According to r²SCAN with half a core hole, an O atom (of a hydroxyl; neighbours In at 2.13 Å (which has 6 O), In at 2.29 Å (6 O), In at 2.31 Å (5 O); H at 0.989 Å; 0.99 Å from the defect) at interstitial H (charge +1; as a hydroxyl; nearest metals In at 2.3 Å, In at 2.6 Å, In at 2.7 Å, In at 2.7 Å and Ga at 3.0 Å) in amorphous InGaO_x (In/Ga = 2/1) (remark: such values missed their lab check; a learned potential made the glass) has an O K-edge XAS onset shift vs. the same atom in the defect-free structure of 1.56 eV and an O K-edge XAS centroid shift vs. the same atom in the defect-free structure of 1.18 eV. According to HSE06 ΔSCF on r²SCAN+rVV10 geometries, a surface Zn atom (bonded to 2 O and F, and to F of the adsorbate; 2.6 Å below the adsorbate-free surface's top heavy atom) beside reacted MoF6 (split into F5MoO (with O from the slab, on Zn) and F (on Zn)) on fluorinated w-ZnO(10-10), 11.9 F nm⁻² (0.75 nm⁻² coverage) (remark: its lab check passed, but had no case like this; the surface is metastable, as it has a lower form; other products may be lower) has an EB(Zn 2p3/2) − EB(substrate Zn 2p3/2) of 0.66 eV. At the r²SCAN+rVV10//rev-vdW-DF2 level, the reaction AlH(CH3)2* → AlH(CH3)* + CH3* on Al-terminated RuAl(100) precovered with 11.2 CO per nm² (1.07 nm² cell) (remark: the same calculation in rev-vdW-DF2 missed its lab check on clean surfaces' barriers; the layer rearranges into a higher form than its reference, and a lower one may exist; the barrier may be too low, as DFT didn't follow the whole path) shows a transition-state energy relative to the gas-phase reactant of 1.30 eV. At the HSE06 ΔSCF on r²SCAN geometries level, an O atom (neighbours Zn at 1.96 Å (which has 4 O), Zn at 2.01 Å (5 O), Zn at 2.06 Å (5 O), In at 2.11 Å (4 O); 2.49 Å from the defect) at interstitial H (charge -1; as H on metal; nearest metals Zn at 1.7 Å, In at 1.9 Å, Zn at 2.7 Å, Zn at 2.8 Å and Zn at 3.0 Å) in amorphous InZnO_x (In/Zn = 1/5) (remark: not checked against measurements; a learned potential made the glass; usually not the lowest form at this charge; includes a lasting rearrangement of the glass; without the cell's charged background, about 0.2 eV higher per unit of positive charge) shows an O 1s core-level shift (CLS) from the mean O binding energy in the pristine film of -0.47 eV.